Simulation summary

With LDA, we obtain for Mn replacing Ti (Mn_{Ti}) in TiTaW₂Mo₄ intermetallic (R3̄m, #166) (1 in 4) a cell parameter a of 4.412 angstrom, a cell length c of 21.61 angstrom, an average of the 8 shortest interatomic distances from the doping site of 2.663 angstrom and an atomic volume change ΔΩ/Ω_0 of -0.725 %.